Simulation summary

When MnPtO3 in R3c is calculated with r2SCAN+rVV10, the magnetization M is 0.0 μ_B/atom.

When Ba2InO3F in I4mm is calculated with r2SCAN+rVV10, the volume is 17 Å^3/atom.